Computed values

| Compound | Space group | Theory | Result | experiment |
|---|---|---|---|---|
| Na5HCl4 | I4/mmm | PET-MAD-S 1.6 (machine-learned potential) | lowest zone-center optical phonon frequency (negative if imaginary) -53.16 cm^-1 | - |
| TaW2C2 | R-3m | optPBE-vdW | volume 12 Å³/atom | - |
| BaSrTaNbO6 | F-43m | r²SCAN | formation energy per atom -3.1 eV/atom | - |
| periclase (MgO) | - | LDA | calculated smallest direct gap 4.844 eV | band gap 7.77 eV (rocksalt, 300 K) |